DFT results

With DFT-PBEsol, we obtain for F4Gd3O2 (I4/mmm, tetragonal) a bulk modulus B0 of 92 GPa.

With CHGNet 0.3.0 (machine-learned potential), we obtain for InPd2Y2 (P4/mbm, tetragonal) a bulk modulus B0 of 71 GPa.

With DFT-PBEsol, we obtain for La2NiAs (Pnma) a bulk modulus B0 of 68 GPa.

Calculations on CdGa4O7 (C2/c, monoclinic) with MACE-MPA-0 (machine-learned potential) yield a bulk modulus B0 of 100 GPa.

With DFT-PBEsol, we obtain for As2In3P (I-4m2, tetragonal) a bulk modulus B0 of 59 GPa.

With MACE-MPA-0 (machine-learned potential), we obtain for Sn7S2Se2Te3 (R-3m) a bulk modulus B0 of 44 GPa.

With SevenNet-l3i5 (machine-learned potential), we obtain for CoO6P2 (P-31m, trigonal) (in the CoAs2O6 lattice) a bulk modulus B0 of 74 GPa.

Calculations on Br6InSc (Fm-3m, cubic) with PET-MAD-S 1.6+D3(BJ) (machine-learned potential) yield a bulk modulus B0 of 37 GPa.

Calculations on CdGaPSe (R3m, rhombohedral) with DFT-r2SCAN yield a bulk modulus B0 of 66 GPa.

With MACE-MPA-0 (machine-learned potential), we obtain for CdCu7O8 (P3m1, trigonal) a bulk modulus B0 of 120 GPa.

With MACE-MPA-0 (machine-learned potential), we obtain for AuCuPd4Sn4 (Pm, monoclinic) a bulk modulus B0 of 97 GPa.

Calculations on Co12Mo2TiW (P-6m2, hexagonal) with PET-OMat-S (machine-learned potential) yield a bulk modulus B0 of 222 GPa.

With DFT (LDA), we obtain for Pb2SrTe3 (P-3m1, trigonal) a bulk modulus B0 of 46 GPa.

Calculations on Pb3S4Sn (Cmmm, orthorhombic) (in the Pb3SnSe4 lattice) with DFT-r2SCAN yield a bulk modulus B0 of 37 GPa.

Calculations on Hf2InNb (Cmcm, orthorhombic) with PET-OMat-S (machine-learned potential) yield a bulk modulus B0 of 115 GPa.

Calculations on BaPPd (P63/mmc, hexagonal) with MACE-MPA-0 (machine-learned potential) yield a bulk modulus B0 of 67 GPa.